- SrZn2Al2 (space group I4/mmm): GGA-PBEsol average DOS within approximately ±0.2 eV of the Fermi level 0.361 states/eV per atom, G_Hill 44.98 GPa, Young's modulus E in the Hill approximation 109.1 GPa, stiffness matrix element C11 124.2 GPa, stiffness matrix element C12 18.94 GPa, stiffness matrix element C13 44.66 GPa
- Sc2Pd2Ge3(110) slab (space group #63), 7.8 Å thick film: GGA-PBEsol average DOS within approximately ±0.2 eV of the Fermi level 0.600 states/eV per atom
- PdAu2Sn4 (space group C2/m), (010) surface, 8.3 Å film: r²SCAN average DOS within approximately ±0.2 eV of the Fermi level 0.487 states/eV per atom
- SrV3O8(100) slab (space group #12), 12.9 Å thick film: SOGGA average DOS within approximately ±0.2 eV of the Fermi level 0.345 states/eV per atom, near-EF spin polarization 73.72 %, largest local spin magnetic moment μ_spin 0.811 μ_B
- Ba4Mg5Y (space group P4/mmm), (110) surface, 5.8 Å film: r²SCAN average DOS within approximately ±0.2 eV of the Fermi level 1.224 states/eV per atom
- rock-salt NpAs(001) slab, 5.7 Å thick film: PBEsol+SOC average DOS within approximately ±0.2 eV of the Fermi level 2.885 states/eV per atom, largest local spin magnetic moment μ_spin 3.389 μ_B, largest absolute orbital contribution to an atom's magnetic moment 3.458 μ_B
- TaMo2CN2 (space group P-6m2), (11-20) surface, 5.8 Å film: r²SCAN average DOS within approximately ±0.2 eV of the Fermi level 0.546 states/eV per atom
- ScHfRhCo (space group F-43m), (110) surface, 8.9 Å film: r²SCAN average DOS within approximately ±0.2 eV of the Fermi level 0.544 states/eV per atom, near-EF spin polarization -8.30 %, largest local spin magnetic moment μ_spin 1.428 μ_B
- NiSi, (001)-cut slab, thickness ~8 Å, Co replacing the outermost Ni atoms: HSE average DOS within approximately ±0.2 eV of the Fermi level 0.235 states/eV per atom
- Pt2Cu(100) slab (space group #62), 7.6 Å thick film: GGA-PBEsol average DOS within approximately ±0.2 eV of the Fermi level 1.016 states/eV per atom
- MnFeGa(110) slab (space group #107), 7.3 Å thick film: GGA-PBEsol (remark: doubtful) average DOS within approximately ±0.2 eV of the Fermi level 1.008 states/eV per atom, near-EF spin polarization -1.30 %
- GaGe2Bi(110) slab (space group #122), 4.2 Å thick film: TM average DOS within approximately ±0.2 eV of the Fermi level 0.296 states/eV per atom
- GaBi2 (space group I4/mmm): DFT-LDA average DOS within approximately ±0.2 eV of the Fermi level 0.464 states/eV per atom, mean Fermi velocity ⟨vF⟩ 10.25 10⁵ m/s
- Fe2Pt3 (space group #43): r2SCAN+rVV10 average DOS within approximately ±0.2 eV of the Fermi level 0.640 states/eV per atom, near-EF spin polarization -50.11 %, largest local spin magnetic moment μ_spin 3.397 μ_B
- Ru2CoCu (space group #187): HSE average DOS within approximately ±0.2 eV of the Fermi level 0.597 states/eV per atom, near-EF spin polarization 11.74 %, largest local spin magnetic moment μ_spin 2.258 μ_B
- ScRhCoIn (space group #216): MVS average DOS within approximately ±0.2 eV of the Fermi level 0.311 states/eV per atom, mean Fermi velocity ⟨vF⟩ 3.703 10⁵ m/s
- MnIr2Al3 (space group #123): GGA-PBEsol average DOS within approximately ±0.2 eV of the Fermi level 0.448 states/eV per atom, near-EF spin polarization -72.96 %, G_Hill 115.0 GPa, Young's modulus E in the Hill approximation 290.8 GPa, stiffness matrix element C11 352.0 GPa, stiffness matrix element C12 155.1 GPa
- Nb3B4 (space group Immm), (100) surface, 6.3 Å film: r2SCAN+SOC average DOS within approximately ±0.2 eV of the Fermi level 0.374 states/eV per atom
- CaIrFeGe2(100) slab (space group #119), 6.1 Å thick film: GGA-PBEsol average DOS within approximately ±0.2 eV of the Fermi level 0.680 states/eV per atom, near-EF spin polarization -29.53 %, largest local spin magnetic moment μ_spin 2.270 μ_B
- PdZnIn4(101) slab (space group #123), 7.4 Å thick film: GGA-PBEsol average DOS within approximately ±0.2 eV of the Fermi level 0.502 states/eV per atom
- AgCu3(100) slab (space group #129), 5.5 Å thick film: GGA-PBEsol average DOS within approximately ±0.2 eV of the Fermi level 0.329 states/eV per atom
- TiPdNiAu(100) slab (space group #119), 5.8 Å thick film: r2SCAN+rVV10 average DOS within approximately ±0.2 eV of the Fermi level 0.891 states/eV per atom
- HfCu2 (space group P6/mmm), (11-20) surface, 12.7 Å film: HSE average DOS within approximately ±0.2 eV of the Fermi level 0.452 states/eV per atom
- SrRh2Zn2 (space group I4/mmm), (100) surface, 4.3 Å film: r²SCAN average DOS within approximately ±0.2 eV of the Fermi level 0.625 states/eV per atom
- L12 Fe3Ni: optB86b-vdW average DOS within approximately ±0.2 eV of the Fermi level 1.491 states/eV per atom, mean Fermi velocity ⟨vF⟩ 2.406 10⁵ m/s, near-EF spin polarization 14.24 %, largest local spin magnetic moment μ_spin 1.887 μ_B
- Zr2VN2 (space group C2/m): MS-PBEl average DOS within approximately ±0.2 eV of the Fermi level 0.385 states/eV per atom
- Y3PtAl3Si2(10-10) slab (space group #189), 11.8 Å thick film: HSE (remark: doubtful) average DOS within approximately ±0.2 eV of the Fermi level 0.216 states/eV per atom
- ScZrRuGa(110) slab (space group #99), 11.5 Å thick film: OFR2 average DOS within approximately ±0.2 eV of the Fermi level 0.651 states/eV per atom
- Ag8Cu (space group #148): HISS average DOS within approximately ±0.2 eV of the Fermi level 0.233 states/eV per atom
- ZrTi2SnSe8 (space group C2/m), sheet, 2 layers: rVV10 (remark: doubtful: the cells may differ in a second way, such as a distortion that only some of them made, so their differences needn't come from the stated change) average DOS within approximately ±0.2 eV of the Fermi level 0.193 states/eV per atom
- Ag3Te(111) slab (space group #221), 9.8 Å thick film: HSE average DOS within approximately ±0.2 eV of the Fermi level 0.171 states/eV per atom
- GdAu2Si2 (space group #139): BEEF-vdW average DOS within approximately ±0.2 eV of the Fermi level 0.364 states/eV per atom, near-EF spin polarization -30.26 %, largest local spin magnetic moment μ_spin 6.713 μ_B